Calculated properties

formula; case; method; Te-N distance [Å]; Te-O distance [Å]; N-Te-O angle [degrees]
gaseous Te(NEt2)(OH); name: (diethylamido)(hydroxo)tellurium; ωB97X-D3(BJ); 1.969; 1.977; 102